DFT results

At the CCSD(T)//ωB97X-D3(BJ) level, the gas-phase DEA channel SnO(OH)2 + e⁻ → SnO(OH) + OH⁻ (remark: not checked against measurements) shows a thermodynamic threshold energy at 0 K of 1.36 eV.